CdPb2Se2Te [Immm], neutral point defect Se(Cd), 30-atom cell, from the pure elements by HSE06 (remark: doubtful: it includes the strain energy of another functional's geometry) → formation energy 2.2 eV
AlTa4S8 [I-4m2], neutral point defect V(S) (3-fold site), 26-atom cell, from the pure elements by r2SCAN → formation energy 3.8 eV
Ga3NAs2 [Pmm2], neutral point defect V(As) (site 1 of 3), 24-atom cell, from the pure elements by PET-OMat-S (machine-learned potential) → formation energy 1.9 eV
BiIn2RuO8 [Cmmm], neutral point defect V(O) (next to 1 Bi, 1 In and 1 Ru), 24-atom cell, from the pure elements by r2SCAN+D3(BJ) (remark: doubtful: it includes the strain energy of another functional's geometry) → formation energy 2.0 eV
Sn2Ni8Sb [Immm], neutral point defect V(Ni) (10-fold site), 33-atom cell, from the pure elements by r2SCAN+rVV10 → formation energy 0.5 eV
Th7Te12 [P-6], neutral point defect Te(i), 38-atom cell, Te-rich by HSE06 (remark: doubtful: it includes the strain energy of another functional's geometry) → formation energy 1.7 eV
ZnRh2Ge [Fm-3m], neutral point defect Ge(Zn), 32-atom cell, from the pure elements by r2SCAN+SOC → formation energy 1.1 eV
PdPtZr6 [Pm-3], neutral point defect Zr(Pt), 32-atom cell, from the pure elements by HSE06 (remark: doubtful: it includes the strain energy of another functional's geometry) → formation energy 3.8 eV
GaIrFe [P-62m], neutral point defect O(i), 27-atom cell, from the pure elements by r2SCAN+rVV10 (remark: doubtful: it includes the strain energy of another functional's geometry) → formation energy -0.4 eV
InPtV6 [Pm-3], neutral point defect Pt(In), 32-atom cell, from the pure elements by r2SCAN+rVV10 → formation energy -2.3 eV
Al12Mo [Im-3], neutral point defect Al(Mo), 52-atom cell, Mo-rich by AM05 (remark: doubtful: it includes the strain energy of another functional's geometry) → formation energy 2.2 eV
Mn2ZrLiSe6 [P-3m1], neutral point defect Zr(i), 30-atom cell, from the pure elements by r2SCAN (remark: doubtful: it includes the strain energy of another functional's geometry) → formation energy -3.1 eV
AlGa2ScN4 [Cmmm], neutral point defect V(Al), 32-atom cell, from the pure elements by r2SCAN → formation energy 8.9 eV
Cd5PbS3Se3 [Cm], neutral point defect Se(i), 36-atom cell, from the pure elements by r2SCAN → formation energy 1.0 eV
Ga2CuTe4 [I-42m], neutral point defect V(Cu), 35-atom cell, from the pure elements by r2SCAN → formation energy 0.6 eV
Pd9TiY2 [P4/mmm], neutral point defect V(Pd) (site 4 of 4), 24-atom cell, from the pure elements by r2SCAN+D3(BJ)-ATM → formation energy 1.9 eV
Ca2Rh3AlSi4 [P-4m2], neutral Ca interstitial, 30-atom cell, from the pure elements by MACE-MPA-0 (machine-learned potential) → formation energy 2.8 eV
In2B2PAs3 [Cm], neutral point defect V(B) (site 1 of 2), 32-atom cell, from the pure elements by HSE06 (remark: doubtful: it includes the strain energy of another functional's geometry) → formation energy -0.9 eV
NbBe12 [I4/mmm], neutral point defect V(Nb), 52-atom cell, Nb-rich by PET-OMAD-S (machine-learned potential) → formation energy 4.0 eV
Al3Hf4 [Cmmm], neutral point defect C(i), 28-atom cell, Al-rich by LAK (remark: doubtful: it includes the strain energy of another functional's geometry) → formation energy 1.7 eV
LaAgSeTe [P21/c], neutral Te-on-Se antisite, 32-atom cell, from the pure elements by PET-OMat-S (machine-learned potential) → formation energy 0.8 eV
Ga3Pd2Ca3Ge [P31m], neutral point defect Ge(Ga), 27-atom cell, from the pure elements by MS-B86bl (remark: doubtful: it includes the strain energy of another functional's geometry) → formation energy 0.1 eV
SrTaNO2 [I4cm], neutral O vacancy, 40-atom cell, from the pure elements by rVV10 (remark: doubtful: it includes the strain energy of another functional's geometry) → formation energy 6.4 eV
Ni8LaCa3 [R3m], neutral point defect V(Ca) (next to 3 Ca, 1 La and 12 Ni), 36-atom cell, from the pure elements by PBEsol → formation energy 1.0 eV